DFT results

With r2SCAN+rVV10, we obtain for the acetic acid/Co(0001) adsorption system with a clean substrate surface (coverage 1.19 per nm², intact) a minimum O-Co distance between adsorbate O and surface Co of 2.06 Å, a largest change in C-O bond length on adsorption of -0.051 Å, a largest change in O-H bond length on adsorption of 0.032 Å and a largest C-C bond length change upon adsorption of -0.017 Å.